LaYSc2O6 in Pmn21, orthorhombic; HSEsol (remark: doubtful: it includes the strain energy of another functional's geometry); ΔE_mix vs. Pnma LaScO3 and Pnma YScO3 8.63 meV per atom